Calculated properties

[r2SCAN+rVV10//rev-vdW-DF2] reaction Ru(dmbd)(CO)3* → Ru(dmbd)(CO)2* + CO* on Ru(0001) precovered with 3.8 NH per nm², 1.59 nm² cell, dmbd: 2,3-dimethylbutadiene (remark: the same calculation in rev-vdW-DF2 missed its lab check on clean surfaces' barriers): Ea from the adsorbed reactant = 0.29 eV, ETS relative to the gas-phase reactant = -3.43 eV
[optB88-vdW//rev-vdW-DF2] reaction MoH2Cp2* → MoH2(cyclo[CCHCHCHCH])(Cp)* + H* on Mo(321) (remark: the same calculation in rev-vdW-DF2 missed its lab check; it probably has a faster way to split): Ea from the adsorbed reactant = 0.57 eV, ETS relative to the gas-phase reactant = -3.74 eV